First-principles data

Formula, Case, Theory, Remark, Result
Cu2O(100) with 5.6 bridging OH per nm² (a model of copper's native oxide), "methoxo(methyl)bis(methylcyclopentadienyl)hafnium adsorbed, 1.43 nm² cell", r2SCAN+rVV10, -, "adsorption-induced change in cell dipole moment, positive with the positive end outward 0.46 e Å; ZPE correction to E_ads 0.04 eV; harmonic ΔS of adsorption at 250 °C and 1 bar -225 J/(mol K)"
β-Si3N4(0001) with 6.0 OH/nm² and 6.0 NH/nm², "tetrakis(ethylmethylamido)hafnium adsorbed, 1.50 nm² surface unit cell", r2SCAN+rVV10, the slab has a lower form, "adsorption-induced change in cell dipole moment, positive with the positive end outward 0.75 e Å; ZPE correction to E_ads 0.03 eV; harmonic ΔS of adsorption at 250 °C and 1 bar -238 J/(mol K)"
clean Cu(111) surface, "trimethoxy(propyl)silane adsorbed, 1.48 nm² surface unit cell", r2SCAN+rVV10, -, "adsorption-induced change in cell dipole moment, positive with the positive end outward 0.82 e Å; work function change upon adsorption -1.00 eV; ZPE correction to E_ads 0.00 eV; harmonic ΔS of adsorption at 250 °C and 1 bar -204 J/(mol K)"
clean W(110) surface, "H2O adsorbed on a full inhibitor layer of hexafluoroacetylacetone (enol) (bound by Hhfac → C5HO2F6* + ½ H2; 2.0 per nm²), 1.48 nm² surface unit cell", r2SCAN+rVV10, -, "adsorption-induced change in cell dipole moment, positive with the positive end outward 0.23 e Å; work function change upon adsorption -0.29 eV; ZPE correction to E_ads 0.10 eV; harmonic ΔS of adsorption at 250 °C and 1 bar -147 J/(mol K)"
methylated amorphous SiO2 with 2.8 × 10¹⁴ Si-CH3/cm² and 1.4 × 10¹⁴ OH/cm² (SiOCH model), "bis(ethylcyclopentadienyl)ruthenium adsorbed, 1.45 nm² surface unit cell", r2SCAN+rVV10, one patch of a glass that a learned potential made; the slab may have a lower form, "adsorption-induced change in cell dipole moment, positive with the positive end outward 0.06 e Å; ZPE correction to E_ads 0.01 eV; harmonic ΔS of adsorption at 250 °C and 1 bar -179 J/(mol K)"
bare Pt(111), "tricarbonyl(trimethylenemethane)ruthenium adsorbed, 1.07 nm² cell", r2SCAN+rVV10, its electronic state is in doubt; the adsorbed molecule has a nearly broken bond, "adsorption-induced change in cell dipole moment, positive with the positive end outward 0.23 e Å; work function change upon adsorption -0.40 eV; ZPE correction to E_ads -0.01 eV; harmonic ΔS of adsorption at 250 °C and 1 bar -216 J/(mol K)"
amorphous Al2O3 with 7.2 OH per nm², "SiHCl3 adsorbed, 1.11 nm² cell", r2SCAN+rVV10, includes a surface proton's move; one patch of a glass that a learned potential made; the slab has a lower form, "adsorption-induced change in cell dipole moment, positive with the positive end outward -0.37 e Å; ZPE correction to E_ads 0.08 eV; harmonic ΔS of adsorption at 250 °C and 1 bar -182 J/(mol K)"
clean Mo(110) surface, "tricarbonyl(1,3-cyclohexadiene)ruthenium adsorbed, 1.12 nm² surface unit cell", r2SCAN+rVV10, -, "adsorption-induced change in cell dipole moment, positive with the positive end outward 0.41 e Å; work function change upon adsorption -0.70 eV; ZPE correction to E_ads -0.08 eV; harmonic ΔS of adsorption at 250 °C and 1 bar -258 J/(mol K)"